DFT results

[PBEsol] Mg₃GeN₃ in #148: volume = 13.2 Å³/atom